Simulation summary

Calculations on C incorporated on the O sublattice complexed with Ti incorporated on the Hf sublattice in o-HfO₂ in Pca2₁, no. 29 (charge -1, spin 1/2, on the O site with 3 Hf at a mean 2.10 Å, about C1 symmetry, nucleus: O with 3 Hf at 2.04 to 2.13 Å, 2.92 Å from the atom with the most spin) with r2SCAN on HSE06 geometries (remark: this charge is never the stable one; the electron may be partly the host's own) yield an e²qQ/h for ¹⁷O of 1.70 MHz and a site spin magnetisation (Voronoi-cell integration) of 0.016 electrons.